{"formula": "Cs2PdC2", "sg": "P-3m1", "xc": "PBE", "calculated bandgap energy [eV]": 1.6}